DD-PBE0 run on oxygen vacancy (V_O) in amorphous indium gallium oxide with In:Ga = 2:1, sample #2 (180 atoms), Fermi level at the CBM, relative to ½O2 (remark: a learned potential made the glass; not checked against measurements; the highest saddle's energy is only estimated) finished: E_form,min + E_mig (long-range), charge +2 = 3.62 eV
harmonic transition-state theory on rev-vdW-DF2 run on (CH3)2NNH2* → N(CH3)2* + NH2* on Mo(110) (remark: this method missed its lab check on barriers) finished: log10 kf(200 °C) in s⁻¹ = 10.8, log10 kf(300 °C) in s⁻¹ = 11.3, log10 kf(400 °C) in s⁻¹ = 11.7, log₁₀(k_−1/s⁻¹), reverse step, per site with θ = 1 for each reacting adsorbate, T = 300 °C = -10.6, common logarithm of the reaction probability per molecule striking the surface from the gas at 300 °C = 0.0
RPBE//rev-vdW-DF2 run on the reaction Rh(CH2CHCHCH2)Cp(g) + 1/4 CH3CH2OH(g) → Rh(s) + CpH(g) + CH2CHCHCH2(g) + 1/4 CH2CO(g) (remark: this method missed its lab check, putting depositions too far uphill) finished: ΔE_elec of reaction = 0.30 eV, ΔG_rxn (200 °C, each gas at 1 bar) = -0.66 eV, ΔG_rxn (300 °C, each gas at 1 bar) = -0.85 eV, ΔG_rxn (400 °C, each gas at 1 bar) = -1.03 eV
RPBE run on a single Cu adatom on one layer of pseudomorphic Rh on Cu(111) (remark: the same calculation in r2SCAN+rVV10 missed its lab check on metal adatoms; the program warned about an electronic state; the added element's arrangement is assumed) finished: adsorption energy relative to the free atom (negative = bound) = -2.448 eV
harmonic transition-state theory on r2SCAN+rVV10//rev-vdW-DF2 run on the reaction CH3C(C)CC(CH)CH2* + O* → CH2C(C)CC(CH)CH2* + OH* on Ru(10-15) (remark: the same calculation in rev-vdW-DF2 missed its lab check on barriers) finished: log10(kf/s⁻¹) at 200 °C, per site at unit coverages = 2.2, log10(kf/s⁻¹) at 300 °C, per site at unit coverages = 3.9, log10(kf/s⁻¹) at 400 °C, per site at unit coverages = 5.2, log₁₀(k_−1/s⁻¹), reverse step, per site with θ = 1 for each reacting adsorbate, T = 300 °C = 4.0
optB88-vdW//r2SCAN+rVV10 run on methyl-terminated amorphous SiO2 with residual OH (2.8 Si-CH3 and 1.4 OH per nm²), a model of SiOCH, reaction O-H* + Ru(tmm)(CO)3 → O-Ru(CO)3(tmm·H)* (Ru(tmm)(CO)3 = tricarbonyl(trimethylenemethane)ruthenium) at a full inhibitor layer of (dimethylamino)dimethyl(3,3,3-trifluoropropyl)silane (bound by SiMe2(C2H4CF3)(NMe2) + H* → SiC5H10F3* + C2H7N; 0.7 per nm²), cell footprint 1.45 nm² (remark: not checked against measurements; includes a rearrangement of the surface; one patch of a glass that a learned potential made; the slab may have a lower form) finished: E(adsorbed products) − E(separated reactants) = 0.34 eV
optB88-vdW//rev-vdW-DF2 run on the reaction SiF* → F* + Si* on Si-terminated NiSi2(111) (remark: the same calculation in rev-vdW-DF2 missed its lab check) finished: Ea from the adsorbed reactant = 0.44 eV
HSE06 on r2SCAN geometries run on amorphous 2:3:1 indium-gallium-zinc oxide, In atom (bonded to 6 O at 2.08 to 2.29 Å), quenched structure 1, no defects (remark: such values missed their lab check, which had only other elements; a learned potential made the glass) finished: indium-115 quadrupolar coupling C_Q = -248 MHz
B2GP-PLYP-D3(BJ)//ωB97X-D3(BJ) run on gas-phase dissociation InMe(OMe)2 → InMe(OMe) + OCH3 (remark: not checked against measurements) finished: bond dissociation energy (BDE) at 0 K = 3.08 eV
DFT (r2SCAN) run on C on O's site in a stack of monoclinic HfO2(010) between TiN(001) electrodes with 3.7 more O per nm², mixed Hf/Ti site (2 Hf, 1 Ti), 2.2 Å from the electrode's outermost plane at interface 1, 9.4×10¹³ cm⁻² (remark: one site in one model) finished: electron transfer to the electrode from the defect (QTAIM/Bader), number of electrons = -0.46, length of the shortest bond formed by the C atom, with Ti = 1.88 Å, atoms-in-molecules (AIM) net charge on the carbon atom = -1.78 e
ωB97M-V//ωB97X-D3(BJ) run on gas-phase dissociation Ru(Me-amd)2(CO)⁺ → Ru(Me-amd)2 + CO⁺, Me-amd: N,N'-dimethylacetamidinato (remark: not checked against measurements) finished: 0 K dissociation energy = 9.24 eV
DFT (r2SCAN) run on amorphous In-Ga-Zn oxide (In:Ga:Zn = 5:1:6), Zn atom (bonded to 4 O; 3.60 Å from the defect) at an O vacancy holding one H (charge -1; as H on metal; the missing O was bonded to 1 In, 1 Ga and 1 Zn; nearest metals Ga at 1.8 Å, Zn at 2.1 Å, In at 2.7 Å, In at 3.0 Å and Zn at 3.0 Å) (remark: not checked against measurements; a learned potential made the glass; it may ionize in a larger cell; metals trap two of the electrons, and in HSE06 such forms are almost never as stable as charge +1; includes a lasting rearrangement of the glass; without the cell's charged background, about 0.2 eV higher per unit of positive charge; with the core hole its sign may differ) finished: Zn 1s BE shift (initial state only) vs. mean Zn BE of the defect-free film = 0.21 eV, initial-state contribution to the Zn 1s binding energy shift, referenced to the same atom with no defect present = 0.06 eV
PBEsol on r2SCAN+rVV10 geometries run on T-phase (P4mm) BaTiO3 (001) layer between two grounded Pd (001) contacts, 17 cation planes thick, ending in TiO2, fcc Pd strained to fit the film, abrupt single-domain model (remark: not checked against measurements; carriers spilled into the film in r2SCAN+rVV10, so barriers and fields reflect a pinned band edge, not the interface) finished: out-of-plane electric field in the film (negative when opposite to the polarization) = -1.7 MV/cm
PBE0-D3(BJ) run on gaseous [Zn(NH2)2]2 finished: dipole moment = 0.00 D, orbital energy of the HOMO = -6.20 eV, computed energy difference between the LUMO and the HOMO = 5.34 eV, zero point energy = 271.3 kJ/mol, entropy at 298 K and standard pressure = 423 J/(mol K), harmonic ν̃ of the most intense IR band = 778 1/cm
DFT (r2SCAN) run on In at the Cu/rock-salt TaN coincidence interface (Cu(111) ∥ TaN(111), Ta-terminated), solute coverage 1 atom per 0.72 nm², 13:9 coincidence cell, 13.9° rotation, TaN strained -2.3% and -2.3% (remark: not checked against measurements; an idealized interface, with no sites tried inside the TaN; the partner has distorted; the conductor would break within itself first) finished: surface segregation energy, substitutional solute in bulk Cu to the Cu fracture surface, negative if bound = -1.24 eV
PBE0-D3(BJ)//ωB97X-D3(BJ) run on the gas-phase dissociative electron attachment e⁻ + WH → W + H⁻ (remark: not checked against measurements; a ground state's spin is unsure) finished: thermochemical threshold at 0 K = 2.17 eV
PBEsol ΔSCF on r2SCAN geometries run on zinc-blende SiGe (F-43m), interstitial Ge, an ordered alloy, charge +2, atom: Si with 5 Ge at 2.40 to 2.53 Å, 2.5 Å from the defect (remark: such values missed their lab check; one k-point can split like atoms by about 0.3 eV; the frozen core may make Si's shifts 10 to 20% too large) finished: Si 2p core-level shift relative to the perfect crystal = 0.76 eV
r2SCAN+rVV10 run on Si(100)-(2×1), with one OH and one H on each dimer, and every OH on the same side of the row, band of the O-H stretch of OH bonded to Si (4 modes per cell), 1.2 nm² cell (remark: not checked against measurements; this method's intensities are noisy on Si and Ge, and weak ones by twofold or more) finished: integrated IR absorption intensity per cell, polarised along the surface normal = 85 km/mol
PBEsol + Boltzmann transport with a constant relaxation time run on C49 TiSi2, at the r2SCAN equilibrium geometry, lattice constants ordered a < c < b (remark: the same calculation in r2SCAN missed its lab check on Hall coefficients for a constant mean free path; a component's sign depends on the scattering that is assumed; so anisotropic that a polycrystal's value can lie far from the mean) finished: ordinary Hall effect (OHE) coefficient in a weak a-axis magnetic field at 295 K (negative for electrons) = -13.1 ×10⁻¹⁰ m³/C, low-field Hall coefficient R0 for H ∥ b at T = 295 K = -1.31 ×10⁻¹⁰ m³/C, ordinary weak-field Hall coefficient at 295 K with the field along the c axis (negative for electron-like carriers) = -4.19 ×10⁻¹⁰ m³/C, low-field ordinary Hall constant at 295 K, averaged over field directions (positive if hole-like) = -6.19 ×10⁻¹⁰ m³/C
r2SCAN+rVV10 run on adsorption system of SiF4 on hydroxylated ZrO2(-111) (monoclinic phase), 4.5 bridging OH nm^-2, associative (non-dissociative) adsorption at 0.75 nm⁻² (remark: not checked against measurements; a bond of the surface opens) finished: adsorption energy (negative if bound) = -2.50 eV
rev-vdW-DF2 on r2SCAN+rVV10 geometries run on amorphous SiOCN with 11% H (modelled as Si40O40N18C10H14), reaction Si-O + HF → Si-F + H-O of one molecule with one Si-O bond, at one 1.63 Å bond picked as typical, with the attacked Si bonded to 2 O, 1 N and 1 C, and the leaving O to 2 Si at an angle of 126° to the bond (remark: barely checked against measurements; the glass is a bond-switching model; probably about 0.2 eV too low, to judge by coupled cluster on molecules; the attacked bond doesn't fully break) finished: E(TS) − E(free molecule) − E(empty glass) = 1.18 eV, activation energy relative to the molecule's lowest-energy state next to the bond = 1.90 eV
ωB97M-V/C-PCM//B3LYP-D4 run on aqueous cleavage of the Ge-S bond of Ge(OH)3-SGeH3 (a cluster model of sulfur-passivated germanium) by HF with H3O⁺, associative reaction path, 1 M etchant as a preformed complex, 3 added explicit waters (remark: this method missed its lab check) finished: Gibbs free energy of activation ΔG‡ at 25 °C for the greatest climb from the reactants or any previously reached minimum = 72.0 kJ/mol, base-10 logarithm of the per-bond Eyring rate in s⁻¹ at 25 °C and a pre-associated etchant concentration of 1 mol L⁻¹ = 0.2
TASK on r2SCAN+rVV10 geometries run on ferroelectric Pca2_1 Hf0.5Zr0.5O2(111) film sandwiched between Ru(0001) electrodes under short-circuit conditions, 6 cation planes thick, ordered alloy, at +2% biaxial strain, hcp Ru strained to fit the film, abrupt single-domain model, polarization counted from cubic fluorite (remark: the same calculation in r2SCAN+rVV10 missed its lab check; includes any change in the interface's bonding) finished: electron barrier change ΔΦn upon polarization switching (away from the electrode minus toward it) = -0.19 eV
HSE06+rVV10 on r2SCAN+rVV10 geometries run on one Re atom on free-standing graphene with a six-atom hole (one ring) whose 6 rim atoms each carry one H (remark: the same calculation in r2SCAN+rVV10 missed its lab check) finished: energy at the through-sheet saddle point with respect to an adatom on the defect-free sheet = 0.25 eV
r2SCAN+rVV10 run on free-standing (001) slab of tetragonal (P42/nmc) HfO2 with 5 cation layers, pristine surface, indexed using lattice parameters 3.6, 3.6 and 5.2 Å (remark: not checked against measurements) finished: energy of the uncleaved crystal above the bulk monoclinic phase (space group P21/c) = 127.8 meV per cation
r2SCAN + T-matrix run on zinc-blende InP, H interstitial (H_i), defect charge of -1 (remark: not checked against measurements; the defect's scattering is probably a little low; a weak resonance can come from the cell's size; rough, as an atom is too loosely held to be harmonic) finished: frequency of resonant phonon scattering = 0.36 THz
DFT-PBEsol run on LaRe2Si2 (Imma), r2SCAN-optimized geometry with lattice parameters a < b < c finished: product of bulk resistivity and electron mean free path for current along a, with constant mean free path = 21.9 ×10⁻¹⁶ Ω m², resistivity–mean free path product for transport along b, constant-λ approximation = 26.9 ×10⁻¹⁶ Ω m², ρ₀λ product along c (constant mean free path approximation) = 99.2 ×10⁻¹⁶ Ω m², constant-mean-free-path ρλ (harmonic mean over the three principal axes) = 32.3 ×10⁻¹⁶ Ω m²
HISS run on near-interface Ga dangling bond with three N back-bonds at SiO2 on both polar faces of GaN, 0.7 Å into the GaN from interface 1, the Ga face, (0001), of GaN against SiO2, total charge 0, reaction: Ga• + H2O → Ga-OH + H (remark: one path at one site in one model; the dangling bond's spin starts on another atom; the released atom ends up bonded, not free; not checked against measurements) finished: initial-state energy relative to the isolated neutral dangling bond and gas-phase H2O = -1.45 eV
r2SCAN+rVV10 run on Ga vacancy in freestanding monolayer GaTe (remark: such values missed their lab check) finished: transition level ε(-/2-) measured from the VBM = 2.41 eV, transition level ε(-/2-) measured down from the CBM = -0.56 eV, vacuum-aligned ε(-1/-2) = -3.13 eV
PBE0-D3(BJ)/SMD//B3LYP-D4 run on aqueous cleavage of the Si-O bond of Si(CH3)3-OSi(OH)3 (a cluster model of a silylated oxide or low-k film) by water (helped by acetic acid), reactants plus 3 explicit H2O, etchant conc. 1 M, direct non-adduct route (remark: this method missed its lab check) finished: Gibbs free energy of association of the separated reactants into the reactant complex at 25 °C = 4.8 kJ/mol, Gibbs energy of the transition state relative to the separated reactants (Si-O forms, Si-O breaks and H transfer, 25 °C) = 91.1 kJ/mol, G_rel of the product complex (25 °C, reference: infinitely separated reactants) = 21.0 kJ/mol
transition-state theory on PBE0-D3(BJ) run on gas-phase reaction Al(NHtBu)3 → Al(NH2)(NHtBu)2 + Me2C=CH2 (remark: not checked against measurements) finished: lg(k∞/s⁻¹) at T = 200 °C = -16.1, lg(k∞/s⁻¹) at T = 300 °C = -10.9, lg(k∞/s⁻¹) at T = 400 °C = -7.2
DFT-PBEsol run on Sn-doped rutile TiO2 (1 Sn replacing Ti in 8 formula units), (110) film at +2% biaxial strain, space group Cm, the ideal rutile cell's axes a ≤ b (remark: the same calculation in PBEsol on the r2SCAN+rVV10 structure missed its lab check) finished: electronic contribution to the permittivity along a = 6.36, high-frequency relative permittivity ε∞ in the b direction = 6.36, ε∞ (E ∥ c) = 7.65